Sr5Bi3 (P63/mcm) was studied in r2SCAN+SOC, where its electronic DOS in a window of about ±0.4 eV centered on the Fermi energy equals 0.284 states/eV per atom.